## germanium (Ge), N_Ge-Oᵢ pair, using measured cell parameters, net charge -1
r2SCAN results
Bader charge of Ge (one atom 1.2 Å from the defect's centre): 1.07 e
Bader charge of Ge (one atom 2.2 Å from the defect's centre): 0.55 e
Bader charge of Ge (one atom 2.9 Å from the defect's centre): 0.06 e
Bader charge of Ge (one atom 3.1 Å from the defect's centre): -0.04 e
Bader charge of Ge (mean over 2 atoms 3.2 Å from the defect's centre): 0.53 e
Bader charge of Ge (one atom 3.4 Å from the defect's centre): 0.04 e

## alpha-quartz germanium oxide (space group P3₁21, No. 152), F_O, in the q = +1 charge state
r2SCAN results
Bader charge of Ge (one atom 3.5 Å from the defect's centre): 2.53 e
Bader charge of O (mean over 2 atoms 3.6 Å from the defect's centre): -1.26 e
Bader charge of Ge (one atom 3.6 Å from the defect's centre): 2.52 e

## Si₀.₅Ge₀.₅(100) with all dimers as OH–Si–Ge–H, alternating in orientation along the row, surface Ge atom (bonded to 2 Si and Ge, and to O of the adsorbate; 3.0 Å below the adsorbate-free surface's top heavy atom) beside reacted MoO2Cl2 (split into Cl2MoO (on Ge and H) and O (on Ge and Si)), adsorbate coverage of 0.82 per nm²
r2SCAN on r2SCAN+rVV10 geometries results
remark: one random arrangement of the alloy; other products may be lower
Bader charge of Ge (ground state): 0.20 e
Bader charge of Ge (with the core hole, counting its charge): -0.15 e